Computed values

ReBiO4 (Cmcm, #63), -2% [001] uniaxial strain by DFT-LDA → average DOS within approximately ±0.4 eV of the Fermi level 0.229 states/eV per atom, strain energy 3.242 meV per atom, uniaxial tensile stress (negative in compression) -3.704 GPa
ordered V5Sn1.5Si1.5 (P-62m, #189), lattice fixed to that of V10Ge3Si3 by DFT (PBEsol) → average DOS within approximately ±0.4 eV of the Fermi level 0.799 states/eV per atom
honeycomb Na2IrO3, [010] axis strained by +2.4%, remaining dimensions unchanged by DFT (PBEsol) → average DOS within approximately ±0.4 eV of the Fermi level 0.477 states/eV per atom, spin polarization near the Fermi level -36.09 %, largest on-site spin moment 0.431 Bohr magnetons, strain energy 3.484 meV per atom, uniaxial tensile stress (negative in compression) 4.285 GPa; vs expt.: unstrained Na2IrO3 (C2/m): ordered moment 0.22 μB (for Ir, zigzag order, neutron diffraction)
VReS4 (P-3m1, #164), biaxially strained by +1.5% in the (0001) plane by DFT (PBE) → average DOS within approximately ±0.4 eV of the Fermi level 0.690 states/eV per atom, spin polarization near the Fermi level -7.55 %, largest on-site spin moment 0.527 Bohr magnetons